Relaxed structures from a DFT study of the reaction Ru(C6H6)(tmm)* → Ru(cyclo[CCHCHCHCHCH])(tmm)* + H* on Ru(0001) precovered with 10.1 H per nm²

They can include metastable forms and reference structures, such as a clean host or a free molecule. Learned potentials proposed many of the starting structures, and made any amorphous part.

A slab (H16Ru100), relaxed in rev-vdW-DF2 with the first 50 atoms held:
116
Lattice="13.5531 0 0 -6.7765 11.7373 0 0 0 25" pbc="T T F"
Ru 0 1.565 6
Ru 2.711 1.565 6
Ru 5.421 1.565 6
Ru 8.132 1.565 6
Ru 10.842 1.565 6
Ru -1.355 3.912 6
Ru 1.355 3.912 6
Ru 4.066 3.912 6
Ru 6.777 3.912 6
Ru 9.487 3.912 6
Ru -2.711 6.26 6
Ru 0 6.26 6
Ru 2.711 6.26 6
Ru 5.421 6.26 6
Ru 8.132 6.26 6
Ru -4.066 8.607 6
Ru -1.355 8.607 6
Ru 1.355 8.607 6
Ru 4.066 8.607 6
Ru 6.776 8.607 6
Ru -5.421 10.955 6
Ru -2.711 10.955 6
Ru 0 10.955 6
Ru 2.711 10.955 6
Ru 5.421 10.955 6
Ru 1.355 0.782 8.138
Ru 4.066 0.782 8.138
Ru 6.777 0.782 8.138
Ru 9.487 0.782 8.138
Ru 12.198 0.782 8.138
Ru 0 3.13 8.138
Ru 2.711 3.13 8.138
Ru 5.421 3.13 8.138
Ru 8.132 3.13 8.138
Ru 10.843 3.13 8.138
Ru -1.355 5.477 8.138
Ru 1.355 5.477 8.138
Ru 4.066 5.477 8.138
Ru 6.777 5.477 8.138
Ru 9.487 5.477 8.138
Ru -2.711 7.825 8.138
Ru 0 7.825 8.138
Ru 2.711 7.825 8.138
Ru 5.421 7.825 8.138
Ru 8.132 7.825 8.138
Ru -4.066 10.172 8.138
Ru -1.355 10.172 8.138
Ru 1.355 10.172 8.138
Ru 4.066 10.172 8.138
Ru 6.777 10.172 8.138
Ru -2.707 6.26 10.248
Ru -5.423 10.951 10.248
Ru 0.001 1.561 10.263
Ru 2.71 1.564 10.266
Ru 5.424 1.564 10.273
Ru 8.136 1.562 10.261
Ru 10.843 1.563 10.266
Ru -1.355 3.909 10.26
Ru 1.354 3.911 10.265
Ru 4.069 3.913 10.273
Ru 6.781 3.908 10.268
Ru 9.491 3.914 10.264
Ru -0.001 6.26 10.27
Ru 2.71 6.257 10.263
Ru 5.425 6.259 10.264
Ru 8.137 6.258 10.265
Ru -4.067 8.61 10.263
Ru -1.355 8.603 10.267
Ru 1.356 8.607 10.275
Ru 4.068 8.608 10.263
Ru 6.776 8.607 10.277
Ru -2.706 10.956 10.254
Ru 0.003 10.953 10.257
Ru 2.71 10.956 10.258
Ru 5.423 10.957 10.258
Ru 1.342 0.765 12.341
Ru 9.501 0.785 12.326
Ru 12.184 0.794 12.327
Ru 10.844 3.113 12.328
Ru 9.509 5.477 12.343
Ru 4.046 0.774 12.364
Ru 6.814 0.783 12.367
Ru -0.033 3.108 12.364
Ru 2.713 3.103 12.393
Ru 5.429 3.125 12.393
Ru 8.172 3.109 12.365
Ru -1.386 5.454 12.362
Ru 1.373 5.486 12.389
Ru 4.068 5.506 12.367
Ru 6.781 5.495 12.394
Ru -2.738 7.791 12.363
Ru 0.002 7.825 12.395
Ru 2.738 7.81 12.369
Ru 5.395 7.813 12.369
Ru 8.157 7.814 12.37
Ru -4.079 10.187 12.357
Ru -1.349 10.19 12.385
Ru 1.37 10.205 12.366
Ru 4.069 10.188 12.359
Ru 6.777 10.211 12.365
H 1.325 2.312 13.416
H 4.048 2.332 13.436
H 6.825 2.327 13.427
H -0.045 4.67 13.405
H 2.707 4.698 13.419
H 5.428 4.714 13.422
H 8.174 4.69 13.408
H -1.397 7.019 13.418
H 1.366 7.038 13.434
H 6.783 7.034 13.428
H -5.408 9.431 13.417
H -2.725 9.397 13.39
H -0.006 9.412 13.418
H 2.731 9.431 13.415
H 5.411 9.437 13.412
H -1.357 11.714 13.42
